Simulation summary

clean TiN (100) facet, reaction [C4H12NSi]* + Zr(NMe2)4 → NMe2* + [C4H12NSi]Zr(NMe2)3* (Zr(NMe2)4 = tetrakis(dimethylamido)zirconium) at a full inhibitor layer of bis(dimethylamino)dimethylsilane (bound by SiMe2(NMe2)2 → SiC4H12N* + C2H6N*; 1.1 per nm²), at a gas pressure of 10 Pa, in a 1.78 nm² simulation cell by transition-state theory on optB88-vdW//r²SCAN+rVV10 (remark: not checked against measurements; a higher saddle may lie on the way; from a constrained structure, not a true saddle; other bonds change too; with estimated vibrations) => log10 of the reverse rate constant in s⁻¹ (250 °C) -1.0
amorphous HfO$_2$ with 6.7×10¹⁴ OH/cm², reaction O-H* + Hf(OtBu)4 → O-Hf(OtBu)3* + tBuOH (Hf(OtBu)4 = tetrakis(tert-butoxo)hafnium) at a full inhibitor layer of (dimethylamino)trimethylsilane (bound by SiMe3(NMe2) + H* → SiC3H9* + C2H7N; 2.5 per nm²), at a gas pressure of 10 Pa, in a 1.19 nm² simulation cell by transition-state theory on r²SCAN+rVV10 (remark: not checked against measurements; a surface atom is drawn up, over an unknown barrier; from a constrained structure, not a true saddle; one patch of a glass that a learned potential made; the top may be a constrained point on the way into the layer; with estimated vibrations) => log10 of the reverse rate constant in s⁻¹ (250 °C) 9.8, log10 of the reaction probability per collision (250 °C) -16.7
Cu (111), bare, reaction Hf(NMe2)4 → C8H23HfN4* + H* (by C-H scission; Hf(NMe2)4 = tetrakis(dimethylamido)hafnium) at a full inhibitor layer of pivalic acid (bound by tBuCOOH → C5H9O2* + ½ H2; 3.4 per nm²), less one molecule per cell,, at a gas pressure of 10 Pa, in a 1.48 nm² simulation cell by transition-state theory on r²SCAN+rVV10 (remark: not checked against measurements; no path to this product was searched; the inhibitors move aside, over an unknown barrier; with estimated vibrations) => log10 of the reverse rate constant in s⁻¹ (250 °C) 0.5
amorphous Al$_2$O$_3$ with 7.2×10¹⁴ OH/cm², reaction [C8H17S]* + MoCl5 → Cl* + [C8H17S]MoCl4 at a full inhibitor layer of 1-octanethiol (bound by OctSH + OH* → C8H17S* + H2O; 4.5 per nm²), less one molecule per cell,, at a gas pressure of 10 Pa, in a 1.11 nm² simulation cell by transition-state theory on HSE06-D3(BJ)//r²SCAN+rVV10 (remark: not checked against measurements; from a constrained structure, not a true saddle; in the adsorbed product the ligand only bridges to the surface; one patch of a glass that a learned potential made; the slab has a lower form; the true top may be higher; with estimated vibrations) => log10 of the reverse rate constant in s⁻¹ (400 °C) 6.8
amorphous Si$_3$N$_4$ with surface densities of 4.3 NH$_2$ and 4.3 NH per nm², reaction [C11H19O2]* + RuO4 → [C11H19O2]O2RuO2* at a full inhibitor layer of 2,2,6,6-tetramethyl-3,5-heptanedione (enol) (bound by Hthd + NH2* → C11H19O2* + NH3; 1.7 per nm²), at a gas pressure of 10 Pa, in a 1.16 nm² simulation cell by transition-state theory on r²SCAN+rVV10 (remark: not checked against measurements; its edge-sharing tetrahedra may be unusually reactive; one patch of a glass that a learned potential made; the slab has a lower form; with estimated vibrations) => log10 of the reverse rate constant in s⁻¹ (250 °C) 0.9
W (110), bare, reaction [CH3S]* + MoCl5 → Cl* + [CH3S]MoCl4* at a full inhibitor layer of methanethiol (bound by MeSH → CH3S* + ½ H2; 8.1 per nm²), at a gas pressure of 10 Pa, in a 1.48 nm² simulation cell by transition-state theory on r²SCAN+rVV10 (remark: not checked against measurements; a lower path may exist; a product has no bond to the surface, and might desorb; each molecule is taken to wait as the bound ion; from a constrained structure, not a true saddle; with estimated vibrations) => log10 of the reverse rate constant in s⁻¹ (400 °C) -3.3
clean (001) surface of C54-TiSi$_2$, reaction SiMe2(NMe2)2 → C6H17N2Si* + H* (by C-H scission; SiMe2(NMe2)2 = bis(dimethylamino)dimethylsilane), at a gas pressure of 10 Pa, in a 1.57 nm² simulation cell by transition-state theory on optB88-vdW//r²SCAN+rVV10 (remark: r2SCAN+rVV10 missed its lab check on sticking probabilities; other bonds change too; the slab has a lower form) => log10 of the reverse rate constant in s⁻¹ (250 °C) 9.4
bare Mo(110), reaction MoCl5 → MoCl4* + Cl* at a full inhibitor layer of methanethiol (bound by MeSH → CH3S* + ½ H2; 7.8 per nm²), less one molecule per cell,, 1.54 nm² cell, gas at 10 Pa by transition-state theory on rev-vdW-DF2//r²SCAN+rVV10 (remark: not checked against measurements; each molecule is taken to wait as the bound ion; from a constrained structure, not a true saddle; the inhibitors move aside, over an unknown barrier; with estimated vibrations) => log10 of the reverse rate constant in s⁻¹ (400 °C) 10.8
Pt (111), bare, reaction Hf(NMe2)4 → C8H23HfN4* + H* (by C-H scission; Hf(NMe2)4 = tetrakis(dimethylamido)hafnium) at a full inhibitor layer of 3-hexyne (bound by hexyne → C6H9* + ½ H2; 3.0 per nm²), at a gas pressure of 10 Pa, in a 1.67 nm² simulation cell by transition-state theory on r²SCAN+rVV10 (remark: not checked against measurements; a product has no bond to the surface, and might desorb; with estimated vibrations) => log10 of the reverse rate constant in s⁻¹ (250 °C) 9.0
bare Ru(0001), reaction HfCl4 → HfCl3* + Cl* at a full inhibitor layer of 2,2,6,6-tetramethyl-3,5-heptanedione (enol) (bound by Hthd → C11H19O2* + ½ H2; 1.9 per nm²), 1.57 nm² cell, gas at 10 Pa by transition-state theory on rev-vdW-DF2//r²SCAN+rVV10 (remark: not checked against measurements; a higher saddle may lie on the way; other bonds change too; the inhibitors move aside, over an unknown barrier; with estimated vibrations) => log10 of the reverse rate constant in s⁻¹ (250 °C) 4.5, log10 of the reaction probability per collision (250 °C) 0.0
amorphous SiO$_2$ with 4.1×10¹⁴ OH/cm², reaction O-H* + HfCp(NMe2)3 → O-Hf(C5H5)(NMe2)2* + HNMe2 (HfCp(NMe2)3 = (cyclopentadienyl)tris(dimethylamido)hafnium) at a full inhibitor layer of HCOOH (bound by HCOOH + OH* → CHO2* + H2O; 4.1 per nm²), less one molecule per cell,, at a gas pressure of 10 Pa, in a 1.45 nm² simulation cell by transition-state theory on ωB97M-V//r²SCAN+rVV10 (remark: not checked against measurements; from a constrained structure, not a true saddle; one patch of a glass that a learned potential made; other bonds change too; the slab has a lower form; with estimated vibrations) => log10 of the reverse rate constant in s⁻¹ (250 °C) 10.2, log10 of the reaction probability per collision (250 °C) 0.0
amorphous Si2N2O with 1.7 NH2, 3.4 OH and 3.4 NH per nm², reaction O-H* + HfCl4 → O-HfCl3* + HCl, 1.18 nm² cell, gas at 10 Pa by transition-state theory on ωB97M-V//r²SCAN+rVV10 (remark: r2SCAN+rVV10 missed its lab check on sticking probabilities; its edge-sharing tetrahedra may be unusually reactive; one patch of a glass that a learned potential made; the adsorbed by-product has given its proton to another atom; the saddle may be that of another motion; the slab has a lower form) => log10 of the reverse rate constant in s⁻¹ (250 °C) 10.9
amorphous WO$_3$ slab with a surface OH density of 4.1 per nm², modeling the native oxide on tungsten, reaction O-H* + Hf(MeCp)2Me2 → O-Hf(MeCp)2Me* + CH4 (Hf(MeCp)2Me2 = dimethylbis(methylcyclopentadienyl)hafnium), at a gas pressure of 10 Pa, in a 1.46 nm² simulation cell by transition-state theory on ωB97M-V//r²SCAN+rVV10 (remark: r2SCAN+rVV10 missed its lab check on sticking probabilities; one patch of a glass that a learned potential made) => log10 of the reverse rate constant in s⁻¹ (250 °C) -10.4
amorphous MoO3 with 4.1 OH per nm² (a model of molybdenum's native oxide), reaction [C2H3O2]* + Hf(NMe2)4 → NMe2* + [C2H3O2]Hf(NMe2)3* (Hf(NMe2)4 = tetrakis(dimethylamido)hafnium) at a full inhibitor layer of acetic acid (bound by AcOH + OH* → C2H3O2* + H2O; 4.1 per nm²), 1.46 nm² cell, gas at 10 Pa by transition-state theory on r²SCAN+rVV10 (remark: not checked against measurements; a lower path may exist; from a constrained structure, not a true saddle; one patch of a glass that a learned potential made; the reference layer relaxed to a lower form; with estimated vibrations) => log10 of the reverse rate constant in s⁻¹ (250 °C) 11.9